r²SCAN run on hexagonal RhB(10-13) finished: surface energy γ = 2.15 J/m²
r²SCAN run on Hg in Immm finished: heat of formation = 0.00 eV per atom